Simulation summary

| Crystal | Symmetry | System | Functional | Remark | Computed band gap [eV] | measured |
|---|---|---|---|---|---|---|
| CaPbHf2O6 (calcium lead hafnium oxide) | Pmm2 | - | PBE | - | 3.30 | - |
| MgSnO2 (magnesium tin oxide) | P21/m | sheared by +3.6% between the [001] and [010] axes | PBE+D3(BJ) | - | 1.67 | - |
| diamond cubic Si | Fd-3m | - | r²SCAN | - | 0.78 | band gap = 1.1 eV (crystalline) |
| Li2CuI3 (lithium copper iodide) | P-3m1 | - | PBEsol | - | 1.62 | - |
| Li2NbOsO6 (lithium niobium osmium oxide) | R-3 | - | rSCAN | doubtful: so small a gap may close between the k-points | 0.08 | - |
| C1 N1 Ta1 Ti1 | Cm | - | PBE | - | 0.00 | - |
| Mg5ZnO6 (magnesium zinc oxide) | P31m | sheared by +2.25% between the [11-20] and [0001] axes | PBE | - | 2.91 | - |
| Zn2BiNbN4 (zinc bismuth niobium nitride) | Pm | +1.5% isotropic strain within the (010) plane | PBE0@PBE | - | 2.30 | - |